Computed values

Formula, Symmetry, System, Method, Remark, Loss of lattice thermal conductivity (LTC) at 300 K [%], Additional thermal resistivity at 300 K [m K/kW]
3C-silicon carbide, "F-43m, no. 216", "Si-site Li, defect conc. 1E20/cm3, q = -1, 2 unpaired e⁻, excl. free-carrier scattering", HSE06 (partly with r2SCAN force constants) + T-matrix and Boltzmann transport, "the same calculation in r2SCAN missed its lab check on dopants that give free carriers; the defect's scattering is probably a little low; leaves out scattering by the defect's spin or reorientation; may not be converged in the phonon mesh; rough, as its electronic state depends on the k-points", 55, 2.3
aluminum nitride, -, "Mg interstitial, defect charge q = 0, n_def = 1 × 10^20 cm^-3, orientation-averaged", HSE06 (partly with r2SCAN force constants) + T-matrix and Boltzmann transport, the same calculation in r2SCAN missed its lab check, 64, 5.2
aluminum antimonide, -, "H interstitial, N_defect = 1e20 cm^-3, charge state +1, free-carrier scattering omitted", PBEsol (partly with r2SCAN force constants) + T-matrix and Boltzmann transport, "the same calculation in r2SCAN missed its lab check on dopants that give free carriers; the defect's scattering is probably a little low; rough, as an atom is too loosely held to be harmonic", 41, 17
zinc-blende GeSi, F-43m, "interstitial Cr, ordered model, charge +1, 5 unpaired electrons, no free-carrier scattering, 1e20 defects/cm³", PBEsol (partly with r2SCAN force constants) + T-matrix and Boltzmann transport, "the same calculation in r2SCAN missed its lab check on dopants that give free carriers; leaves out scattering by the defect's spin or reorientation; the real, disordered material conducts heat much less well", 50, 9.2
beta-gallium oxide, "C2/m, no. 12", "As interstitial, charge state +5, free-carrier scattering neglected, defect concentration 1 × 10²⁰ cm⁻³, directionally averaged", PBEsol (partly with r2SCAN force constants) + T-matrix and Boltzmann transport, "the same calculation in r2SCAN missed its lab check on dopants that give free carriers; the defect's scattering is probably a little low; probably a little high, from the phonon mesh", 39, 38
zinc oxide, -, "Mg interstitial, charge state +2, free-carrier scattering neglected, defect concentration 1 × 10²⁰ cm⁻³, directionally averaged", HSE06 (partly with r2SCAN force constants) + T-matrix and Boltzmann transport, "the same calculation in r2SCAN missed its lab check on dopants that give free carriers; the defect's scattering is probably a little low; rough, as an atom is too loosely held to be harmonic", 46, 15
zinc-blende AlP, F-43m, "La on Al's site, neutral, 1e20 defects/cm³", PBEsol (partly with r2SCAN force constants) + T-matrix and Boltzmann transport, "the same calculation in r2SCAN missed its lab check; from a small supercell, whose images affect the defect strongly", 62, 20
wurtzite beryllium oxide, -, "Be-site P, charge state +1, free-carrier scattering neglected, defect concentration 1 × 10²⁰ cm⁻³, directionally averaged", PBEsol (partly with r2SCAN force constants) + T-matrix and Boltzmann transport, "the same calculation in r2SCAN missed its lab check on dopants that give free carriers; the defect's scattering is probably a little low; from a small supercell, whose images affect the defect strongly; rough, as an atom is too loosely held to be harmonic", 68, 5.8
rutile tin dioxide, "P42/mnm, no. 136", "O-site Se, isotropic average, 1×10²⁰ cm⁻³ neutral defects, Se displaced from the lattice site after relaxation", PBEsol (partly with r2SCAN force constants) + T-matrix and Boltzmann transport, the same calculation in r2SCAN missed its lab check, 32, 12
gallium nitride, -, "Ga-site Nb, orientation-averaged, 1E20 defects/cm3, defect charge +1 e, 1 unpaired e⁻, free-carrier scattering not included", HSE06 (partly with r2SCAN force constants) + T-matrix and Boltzmann transport, "the same calculation in r2SCAN missed its lab check on dopants that give free carriers; the defect's scattering is probably a little low; leaves out scattering by the defect's spin or reorientation; from a small supercell, whose images affect the defect strongly", 56, 5.2